DFT results

LaPd3Si2 in Imma
functional: DFT-r2SCAN
theoretical density: 8.17 g/cc
formation energy ΔE_cp relative to the most competing phases: 74 meV per atom
cohesion energy: 5.09 eV atom⁻¹
D(E_F): 0.56 per eV per atom

Bi2CoHfO6 in P21/c
functional: r2SCAN+U
theoretical density: 9.60 g/cc
formation energy ΔE_cp relative to the most competing phases: 57 meV per atom

BaCu2Ge2 in Pnma
functional: DFT-r2SCAN
theoretical density: 6.56 g/cc
formation energy ΔE_cp relative to the most competing phases: 92 meV per atom
cohesion energy: 3.80 eV atom⁻¹
D(E_F): 0.48 per eV per atom

lead chloride iodide in F4̄3m
functional: r2SCAN+rVV10
theoretical density: 5.95 g/cc
formation energy ΔE_cp relative to the most competing phases: 126 meV per atom
cohesion energy: 2.93 eV atom⁻¹

Hf₃TeSe₂S₃ in Cm
functional: r2SCAN+rVV10
theoretical density: 6.66 g/cc
formation energy ΔE_cp relative to the most competing phases: 13 meV per atom
cohesion energy: 5.70 eV atom⁻¹

iron antimonate in I4₁md
functional: r2SCAN+U
theoretical density: 6.03 g/cc
formation energy ΔE_cp relative to the most competing phases: -80 meV per atom
experiment: FeSbO4 (rutile, P42/mnm): density = 6 g/cm³ (powder)

TaRh2 in Pnma
functional: DFT-PBE
theoretical density: 13.99 g/cc
formation energy ΔE_cp relative to the most competing phases: -12 meV per atom
cohesion energy: 7.11 eV atom⁻¹
D(E_F): 0.62 per eV per atom

Sc₂NiGe in Amm2
functional: DFT-PBE
theoretical density: 5.09 g/cc
formation energy ΔE_cp relative to the most competing phases: 55 meV per atom
cohesion energy: 4.87 eV atom⁻¹
D(E_F): 0.57 per eV per atom